H6K2LiN3 [#84], hole carriers by HSE06 + spin-orbit coupling (remark: The holes are so heavy that they may hop rather than move in bands, which the calculation assumes) → Seebeck coefficient at 900 K (doping 1e+18 per cm³) 851 μV/K, Seebeck coefficient at 900 K (doping 1e+19 per cm³) 653 μV/K, Seebeck coefficient at 900 K (doping 1e+20 per cm³) 454 μV/K, Seebeck coefficient at 900 K (doping 1e+21 per cm³) 255 μV/K
Ag2SiTe2Se [Cmc21], electrons by HSE06 + spin-orbit coupling → Seebeck coefficient at 900 K (doping 1e+18 per cm³) -504 μV/K, Seebeck coefficient at 900 K (doping 1e+19 per cm³) -321 μV/K, Seebeck coefficient at 900 K (doping 1e+20 per cm³) -186 μV/K, Seebeck coefficient at 900 K (doping 1e+21 per cm³) -91 μV/K